ordered Mg0.5Zn0.5SiN2 in Pc, No. 7; PBE+D3(BJ) (remark: doubtful: it includes the strain energy of another functional's geometry); energy of mixing ΔE_mix (reference states: MgSiN2 and ZnSiN2, both in space group Pna21): -3.905 meV atom⁻¹